DFT results

Hf2CTe (space group P63/mmc) was studied in DFT-PBEsol, where its elastic tensor component C33 equals 300.0 GPa, its elastic tensor component C44 equals 126.3 GPa, its ν_VRH equals 0.221, its polycrystalline longitudinal elastic wave velocity vl equals 5.003 km s⁻¹, its vt (polycrystal) equals 2.993 km s⁻¹ and its Debye temperature from elastic constants equals 383.2 K.
tetragonal TaAg2Al5 (space group I4/mmm) was studied in hybrid DFT (HSE06), where its elastic tensor component C33 equals 124.4 GPa, its elastic tensor component C44 equals 61.08 GPa, its ν_VRH equals 0.248, its polycrystalline longitudinal elastic wave velocity vl equals 5.169 km s⁻¹, its vt (polycrystal) equals 2.992 km s⁻¹ and its Debye temperature from elastic constants equals 388.7 K.
tetragonal CuAlBr4 (space group I-4) was studied in hybrid DFT (HSE06), where its elastic tensor component C33 equals 16.39 GPa, its elastic tensor component C44 equals 8.22 GPa, its ν_VRH equals 0.188, its polycrystalline longitudinal elastic wave velocity vl equals 1.962 km s⁻¹, its vt (polycrystal) equals 1.216 km s⁻¹ and its Debye temperature from elastic constants equals 125.8 K.
Within hybrid DFT (HSE06), trigonal RbCaSbI6 (space group P312) is found to have an elastic tensor component C33 of 7.31 GPa, an elastic tensor component C44 of 3.57 GPa, a ν_VRH of 0.321, a polycrystalline longitudinal elastic wave velocity vl of 1.865 km s⁻¹, a vt (polycrystal) of 0.958 km s⁻¹ and a Debye temperature from elastic constants of 86.82 K.
tetragonal CuInSiTe4 (space group I-4) was studied in hybrid DFT (HSE06), where its elastic tensor component C33 equals 41.24 GPa, its elastic tensor component C44 equals 25.26 GPa, its ν_VRH equals 0.248, its polycrystalline longitudinal elastic wave velocity vl equals 3.066 km s⁻¹, its vt (polycrystal) equals 1.774 km s⁻¹ and its Debye temperature from elastic constants equals 184.9 K.
tetragonal Cs2SnBr4I2 (space group I4/mmm) (on the lattice of Cs2SnCl4I2) was studied in DFT-PBEsol, where its elastic tensor component C33 equals 21.62 GPa, its elastic tensor component C44 equals 7.42 GPa, its ν_VRH equals 0.392, its polycrystalline longitudinal elastic wave velocity vl equals 2.297 km s⁻¹, its vt (polycrystal) equals 0.968 km s⁻¹ and its Debye temperature from elastic constants equals 99.69 K.
Within HSE06+D3(BJ), trigonal VTaCTe2 (space group P3m1) is found to have an elastic tensor component C33 of 132.1 GPa, an elastic tensor component C44 of 64.61 GPa and a ν_VRH of 0.173.
rhombohedral Cd2BO3F (space group R-3c) was studied in hybrid DFT (HSE06), where its elastic tensor component C33 equals 69.09 GPa, its elastic tensor component C44 equals 2.57 GPa and its ν_VRH equals 0.430.
tetragonal LaNbO4 (space group I4_1/amd) was studied in DFT (r2SCAN), where its elastic tensor component C33 equals 252.5 GPa, its elastic tensor component C44 equals 32.06 GPa, its ν_VRH equals 0.361, its polycrystalline longitudinal elastic wave velocity vl equals 5.792 km s⁻¹, its vt (polycrystal) equals 2.699 km s⁻¹ and its Debye temperature from elastic constants equals 355.6 K.
Within DFT (LDA), SrTiF6 (space group R-3m) (on the lattice of SrCrF6) is found to have an elastic tensor component C33 of 244.1 GPa, an elastic tensor component C44 of 33.50 GPa, a ν_VRH of 0.328, a polycrystalline longitudinal elastic wave velocity vl of 6.228 km s⁻¹, a vt (polycrystal) of 3.154 km s⁻¹ and a Debye temperature from elastic constants of 466.5 K.
Within DFT-PBEsol, tetragonal Ti2MnPt2CuMg2 (space group P-4m2) is found to have an elastic tensor component C33 of 212.4 GPa, an elastic tensor component C44 of 89.93 GPa, a ν_VRH of 0.300, a polycrystalline longitudinal elastic wave velocity vl of 5.182 km s⁻¹, a vt (polycrystal) of 2.768 km s⁻¹ and a Debye temperature from elastic constants of 378.4 K.
Within DFT-PBEsol, hexagonal MgZnSn (space group P6_3/mmc) is found to have an elastic tensor component C33 of 81.35 GPa, an elastic tensor component C44 of 6.72 GPa and a ν_VRH of 0.453.